DFT results

* Tl$_{2}$CsI$_{3}$ [P-3m1, #164]: PBEsol0 bulk modulus B 15 GPa
* Co$_{3}$VTe$_{4}$ [P-43m, #215]: PET-OMat-S (machine-learned potential) bulk modulus B 32 GPa
* TiCo4Ag3 [I4/mmm]: PET-OMat-S (machine-learned potential) bulk modulus B 126 GPa
* InNaRb$_{2}$I$_{2}$Cl$_{2}$ [P2/m, #10]: PET-MAD-S 1.6 (machine-learned potential) bulk modulus B 14 GPa
* AlGa$_{2}$PAs$_{2}$ [I-4m2, #119]: GFN1-xTB (tight binding) bulk modulus B 63 GPa
* TiSi3C4 [P3m1]: DFT (PBEsol) bulk modulus B 204 GPa
* Al$_{2}$Ga$_{2}$InAs$_{5}$ [Cm, #8]: DFT (PBEsol) bulk modulus B 67 GPa
* CaAl2S4 [I422]: HISS bulk modulus B 44 GPa
* AgPd$_{2}$Zr [I4/mmm, #139]: EAM (force field) bulk modulus B 144 GPa
* PdNi$_{3}$Si$_{8}$ [Pm-3m, #221]: PET-OMAD-S (machine-learned potential) bulk modulus B 143 GPa
* Hg$_{2}$Cd$_{4}$S$_{3}$Te$_{3}$ [Cm, #8]: Stillinger-Weber (force field) bulk modulus B 51 GPa
* ZrSi$_{5}$C$_{6}$ [R3, #146]: DFT (PBEsol) bulk modulus B 202 GPa
* CdMg$_{2}$P$_{2}$ [P3m1, #156]: DFT (PBEsol) bulk modulus B 66 GPa
* Al4BiSb3 [I4mm]: rVV10 bulk modulus B 26 GPa
* Hf2NbAg [P4/mmm]: DFT (PBEsol) bulk modulus B 128 GPa
* CuPSe [Pmn2$_{1}$, #31]: MACE-MPA-0 (machine-learned potential) bulk modulus B 57 GPa
* CuRuMoW [Pmm2, #25]: hybrid DFT (HSE06) bulk modulus B 279 GPa
* Na$_3$ScO$_3$ [Pm$\bar{3}$m]: PET-OMAD-S (machine-learned potential) bulk modulus B 95 GPa
* Ti$_{2}$Si$_{3}$C$_{5}$ [I-4m2, #119]: MACE-MPA-0 (machine-learned potential) bulk modulus B 172 GPa
* Ir$_{2}$HfSc [I4/mmm, #139]: DFT (PBEsol) bulk modulus B 203 GPa
* K2NaOBr [P4/mmm]: DFT (PBEsol) bulk modulus B 25 GPa
* Ca$_{2}$BaSb$_{2}$ [P-3m1, #164]: PET-OMAD-S (machine-learned potential) bulk modulus B 31 GPa
* SrPtTeO6 [P312]: DFT (PBEsol) bulk modulus B 104 GPa
* antiperovskite InSc$_{3}$N [Pm-3m, #221]: DFT (PBEsol) bulk modulus B 115 GPa